formula & space group & functional & compression modulus [GPa] \\
\hline
trigonal SrIrRhO6 (strontium iridium rhodium oxide) & No. 149 & DFT-PBEsol & 96 \\